When Ga3NbSc4 in I4/mmm is calculated with SG4, the R at 589 nm is 54.42 %, the 589 nm refractive index is 3.336, the extinction coefficient κ (λ = 589 nm) is 3.236, the 193 nm refractive index is 1.140 and the extinction coefficient κ (λ = 193 nm) is 2.275. When P (white, I-43m) is measured, the refractive index is 2.144 (at 589 nm, 298 K). When simple cubic phosphorus is calculated with DFT-r2SCAN (remark: doubtful: the k-mesh, or the interpolation on it, may be too coarse), the R at 589 nm is 85.39 %, the 589 nm refractive index is 1.075, the extinction coefficient κ (λ = 589 nm) is 5.013, the 193 nm refractive index is 1.921 and the extinction coefficient κ (λ = 193 nm) is 2.481. When B4N5Sc in Imm2 is calculated with DFT-HSE06, the R at 589 nm is 16.33 %, the 589 nm refractive index is 2.344, the extinction coefficient κ (λ = 589 nm) is 0.154, the 193 nm refractive index is 2.883 and the extinction coefficient κ (λ = 193 nm) is 0.595. When Cu2SiSe3 in Cm (Cm order) is calculated with DFT-r2SCAN, the R at 589 nm is 30.47 %, the 589 nm refractive index is 3.186, the extinction coefficient κ (λ = 589 nm) is 0.897, the 193 nm refractive index is 2.191 and the extinction coefficient κ (λ = 193 nm) is 1.994. Experimentally, unstrained C (graphite, P63/mmc) has a refractive index of 2.5 (at 589 nm). When 2H graphite (carbon) (under uniaxial strain of +1.5% in the [1-100] direction) is calculated with r2SCAN+rVV10, the R at 589 nm is 27.13 %, the 589 nm refractive index is 2.489, the extinction coefficient κ (λ = 589 nm) is 1.221, the 193 nm refractive index is 0.836 and the extinction coefficient κ (λ = 193 nm) is 0.581. We ran DFT-HSE06 on Ca3In2O6 in I4/mmm and found that its R at 589 nm is 10.06 %, its 589 nm refractive index is 1.929, its extinction coefficient κ (λ = 589 nm) is 0.000, its 193 nm refractive index is 2.356 and its extinction coefficient κ (λ = 193 nm) is 0.389. We ran AM05 on ZnGaNO in Pca21 (remark: doubtful) and found that its R at 589 nm is 16.01 % and its extinction coefficient κ (λ = 589 nm) is 0.254. When AgGaSc in P-6m2 is calculated with DFT-r2SCAN, the R at 589 nm is 54.50 %, the 589 nm refractive index is 2.185, the extinction coefficient κ (λ = 589 nm) is 3.011, the 193 nm refractive index is 1.248 and the extinction coefficient κ (λ = 193 nm) is 2.149. When AgGa3Ir4 in P4/mmm is calculated with DFT-r2SCAN, the R at 589 nm is 48.23 %, the 589 nm refractive index is 3.195, the extinction coefficient κ (λ = 589 nm) is 2.663, the 193 nm refractive index is 2.298 and the extinction coefficient κ (λ = 193 nm) is 1.934. We ran DFT-PBEsol on Se5Sn3TeZn3 in P3m1 and found that its R at 589 nm is 28.32 %, its 589 nm refractive index is 2.988, its extinction coefficient κ (λ = 589 nm) is 0.877, its 193 nm refractive index is 1.326 and its extinction coefficient κ (λ = 193 nm) is 1.981. We ran DFT-r2SCAN on AsAuCa in P-6m2 (under uniaxial strain of -2.4% in the [1-100] direction) and found that its R at 589 nm is 41.37 %, its 589 nm refractive index is 3.873, its extinction coefficient κ (λ = 589 nm) is 1.636, its 193 nm refractive index is 1.574 and its extinction coefficient κ (λ = 193 nm) is 1.430. We ran DFT-r2SCAN on AgCu5P in P4/mmm and found that its R at 589 nm is 59.62 %, its 589 nm refractive index is 2.204, its extinction coefficient κ (λ = 589 nm) is 3.401, its 193 nm refractive index is 1.247 and its extinction coefficient κ (λ = 193 nm) is 1.588. When ordered Ge0.5Sn0.5Te in P4/mmm ([001]–[110] shear strain: +3%) is calculated with DFT-PBEsol, the R at 589 nm is 74.84 %, the 589 nm refractive index is 3.275, the extinction coefficient κ (λ = 589 nm) is 5.813, the 193 nm refractive index is 1.500 and the extinction coefficient κ (λ = 193 nm) is 2.158. When B19 TiPt in Pmma is calculated with DFT-r2SCAN, the R at 589 nm is 48.08 %, the extinction coefficient κ (λ = 589 nm) is 2.652, the 193 nm refractive index is 1.591 and the extinction coefficient κ (λ = 193 nm) is 2.338. We ran SCAN+rVV10 on V4Mo3Rh in P4/mmm and found that its R at 589 nm is 63.62 %, its 589 nm refractive index is 3.272, its extinction coefficient κ (λ = 589 nm) is 4.211, its 193 nm refractive index is 0.843 and its extinction coefficient κ (λ = 193 nm) is 2.878. We ran DFT-PBEsol on AuGeSb in F-43m (under uniaxial strain of +1% in the [110] direction) and found that its R at 589 nm is 66.14 %, its 589 nm refractive index is 3.050, its extinction coefficient κ (λ = 589 nm) is 4.431, its 193 nm refractive index is 0.795 and its extinction coefficient κ (λ = 193 nm) is 2.259. When GaPuSn in P6/mmm is calculated with DFT (LDA), the R at 589 nm is 62.74 %, the 589 nm refractive index is 3.655, the extinction coefficient κ (λ = 589 nm) is 4.192, the 193 nm refractive index is 0.843 and the extinction coefficient κ (λ = 193 nm) is 2.384. When hafnium triselenide in P2_1/m (-3% biaxial strain parallel to (001), zero out-of-plane strain) is calculated with rev-vdW-DF2, the R at 589 nm is 34.94 %, the 589 nm refractive index is 2.577, the extinction coefficient κ (λ = 589 nm) is 1.746, the 193 nm refractive index is 1.782 and the extinction coefficient κ (λ = 193 nm) is 2.216. We ran DFT-r2SCAN on CuGe2LuNi in I-4m2 and found that its R at 589 nm is 42.61 %, its 589 nm refractive index is 2.542, its extinction coefficient κ (λ = 589 nm) is 2.274, its 193 nm refractive index is 1.704 and its extinction coefficient κ (λ = 193 nm) is 2.338. We ran DFT-PBEsol on Ag4CdO8Zn in F-43m (lattice fixed to that of Cu4ZnCdO8) (remark: doubtful: the cells may be in different spin or electronic states, so their differences needn't come from the stated change) and found that its R at 589 nm is 37.53 %, its 589 nm refractive index is 2.859, its extinction coefficient κ (λ = 589 nm) is 1.848, its 193 nm refractive index is 1.129 and its extinction coefficient κ (λ = 193 nm) is 0.727. We ran mTASK on Hf7Si in I4/mmm and found that its R at 589 nm is 55.50 %, its 589 nm refractive index is 2.753, its extinction coefficient κ (λ = 589 nm) is 3.266, its 193 nm refractive index is 1.732 and its extinction coefficient κ (λ = 193 nm) is 2.521. When C3SiTi8 in R-3m is calculated with DFT-r2SCAN, the R at 589 nm is 48.56 %, the 589 nm refractive index is 2.867, the 193 nm refractive index is 1.585 and the extinction coefficient κ (λ = 193 nm) is 2.403. We ran DFT-PBEsol on CuO2Zn in P3m1 and found that its R at 589 nm is 9.339 %, its 589 nm refractive index is 1.193, its extinction coefficient κ (λ = 589 nm) is 0.674, its 193 nm refractive index is 1.795 and its extinction coefficient κ (λ = 193 nm) is 0.581. When ZnGeP2 (I-42d) is measured, the refractive index is 3.14 (at 2300 nm). We ran DFT-PBEsol on zinc germanium phosphide in Pmn2_1 and found that its R at 589 nm is 42.52 %, its 589 nm refractive index is 4.405, its extinction coefficient κ (λ = 589 nm) is 1.201, its 193 nm refractive index is 1.357 and its extinction coefficient κ (λ = 193 nm) is 2.641.